BaNiSiGe (space group Pm) was studied in HSE06, where its density of states within about 0.4 eV of the Fermi level equals 0.430 states/eV per atom and its energy of mixing from BaNiGe2 and BaNiSi2 in the Cmcm structure equals 5.549 meV/atom.
Within PBEsol, ordered In0.5Ga0.5Se (space group P4/mmm) is found to have a density of states within about 0.4 eV of the Fermi level of 0.367 states/eV per atom.
Within r²SCAN, Sc6Ag5Cu (space group Immm) is found to have a density of states within about 0.4 eV of the Fermi level of 0.803 states/eV per atom.
A nanosheet of Ta2CS2 was studied in r²SCAN, where its density of states within about 0.4 eV of the Fermi level equals 0.255 states/eV per atom.
A substitutional Li impurity in hexagonal close-packed Al (doped with 4.17% lithium) was studied in LAK, where its density of states within about 0.4 eV of the Fermi level equals 0.384 states/eV per atom.
Within HSE06+D3(BJ), a neutral Te vacancy defect (site 3 of 4) in Hf4ZrSe6Te4 (space group P3m1) (45-atom simulation cell) is found to have a density of states within about 0.4 eV of the Fermi level of 0.212 states/eV per atom.
Within PBEsol, ZrTiNb2Mn8 (space group P3m1) is found to have a density of states within about 0.4 eV of the Fermi level of 1.417 states/eV per atom, a shear modulus (Hill average) of 61.70 GPa, a Young's modulus (Hill average) of 170.8 GPa, a highest zone-centre vibration of the computed cell of 333.4 cm⁻¹, an energy of mixing from ZrNbMn4 and TiNbMn4 in the P-3m1 structure of 4.204 meV/atom and a Poisson's ratio (Hill average) of 0.384.
Within HSE06, Hf2W10Mo9C21 (space group P31m) (two dopants in close proximity) is found to have a density of states within about 0.4 eV of the Fermi level of 0.228 states/eV per atom.
Within r²SCAN+SOC, Ca2Au3Sn2 (space group C2/m) is found to have a density of states within about 0.4 eV of the Fermi level of 0.299 states/eV per atom.
Fe replacing Cu in TiWNiCu (space group P4mm) (1/8 substitution) was studied in r²SCAN, where its density of states within about 0.4 eV of the Fermi level equals 0.766 states/eV per atom, its spin polarisation near the Fermi level equals 9.73 % and its largest spin moment on one atom equals 1.929 μB.
ordered Mo1.5W0.5Sb3 (space group Cm) was studied in r²SCAN, where its density of states within about 0.4 eV of the Fermi level equals 0.449 states/eV per atom and its energy of mixing from Mo2Sb3 and W2Sb3 in the C2/m structure equals 0.833 meV/atom.
A neutral Y vacancy defect (next to 6 Ga, 1 Pd and 7 Pt) in Y2Pt3PdGa2 (space group P3m1) (32-atom simulation cell) was studied in HSE06, where its density of states within about 0.4 eV of the Fermi level equals 0.398 states/eV per atom.
As replacing Sn in HfPd9Sn2 (space group P4/mmm) (1/4 substitution) was studied in HSE06, where its density of states within about 0.4 eV of the Fermi level equals 0.224 states/eV per atom.
Within optPBE-vdW, a neutral Ni vacancy defect (site 3 of 3) in CoPt6Ni5 (space group P4/mmm) (48-atom simulation cell) is found to have a density of states within about 0.4 eV of the Fermi level of 1.483 states/eV per atom, a spin polarisation near the Fermi level of -38.82 %, a net spin moment of the cell of 28.81 μB and a largest spin moment on one atom of 1.941 μB.
Within r²SCAN, a neutral Hf interstitial in Hf4ZrC5 (space group I4/mmm) (50-atom cell) is found to have a density of states within about 0.4 eV of the Fermi level of 0.151 states/eV per atom.
Within vdW-DF2, Ta replacing vanadium in α-Sr2VO4 (space group I4/mmm) (1/5 substitution) is found to have a density of states within about 0.4 eV of the Fermi level of 0.246 states/eV per atom, a spin polarisation near the Fermi level of 81.75 %, a net spin moment of the cell of 4.609 μB and a largest spin moment on one atom of 1.035 μB.
Within PBEsol, Sb replacing Sn in IrSn (space group P-3m1) (1/18 substitution) is found to have a density of states within about 0.4 eV of the Fermi level of 0.435 states/eV per atom.
I substituting for Te in Nb2Te (space group P4/nmm) (1 in 8) was studied in LDA, where its density of states within about 0.4 eV of the Fermi level equals 0.713 states/eV per atom.
Within HSE06, a neutral native Pt interstitial in Ba2IrPt3Ge4 (space group P-4m2) (30-atom simulation cell) is found to have a density of states within about 0.4 eV of the Fermi level of 0.364 states/eV per atom.
Ba replacing Sr (4-fold site) in Sr3Mg2 (space group P4/mbm) (1/18 substitution) was studied in HSEsol, where its density of states within about 0.4 eV of the Fermi level equals 0.829 states/eV per atom.
Mo replacing Y (site 2 of 2) in YSi3 (space group I4/mmm) (doped with 6.25% molybdenum) was studied in HSE06, where its density of states within about 0.4 eV of the Fermi level equals 0.288 states/eV per atom.
Zr7C2N5 (space group C2/m) was studied in r²SCAN+SOC, where its density of states within about 0.4 eV of the Fermi level equals 0.267 states/eV per atom.
Ga replacing Zn in CuZnAs (space group F-43m) (1/8 substitution) was studied in r²SCAN+SOC, where its density of states within about 0.4 eV of the Fermi level equals 0.224 states/eV per atom.
Ca2Y4AlGaO2 (space group I4/mmm) was studied in LDA, where its density of states within about 0.4 eV of the Fermi level equals 0.391 states/eV per atom, its shear modulus (Hill average) equals 60.79 GPa, its Young's modulus (Hill average) equals 147.9 GPa, its Poisson's ratio (Hill average) equals 0.216, its longitudinal speed of sound in a polycrystal equals 5.976 km/s and its transverse speed of sound in a polycrystal equals 3.594 km/s.